Calculated properties

Q: What does a mean-field microkinetic model on r²SCAN+rVV10//rev-vdW-DF2 (worse than guessing on published processes) give for thermal atomic layer deposition of TiSi2 from TiF4 and then Si3H8 on the silicon-terminated C54-TiSi2(111) surface (doses: 10 Pa for 2 s then 100 Pa for 10 s, with 5 s purges) (remark: this model missed its lab check; some by-products' volatility is assumed; saturation is unsure, as dense layers rebuild the surface; no growth of TiSi2; that may be false, as this functional puts deposition too far uphill)?
A: The net Si growth per cycle (200 °C) is 0.064 atoms/nm² and the net Ti growth per cycle (200 °C) is 0.032 atoms/nm².